Computed values

HSE06-D3(BJ) predicts that the band of the Si-O stretch of OH bonded to Si (mixed with the antisymmetric Si-O stretch of OH bonded to Si; bend of OH bonded to Si; the higher in wavenumber of 2 such; one mode per cell) on amorphous SiO2 with 4.1 OH per nm² (1.5 nm² cell) (remark: not checked against measurements; one small patch, and a learned potential made the glass) has an infrared intensity (per cell, field normal to the surface) of 5.2 km/mol.